Computed values

HSE06 predicts that monoclinic IrAcK2O6 (C2/m) has a calculated VBM–CBM gap of 0.86 eV.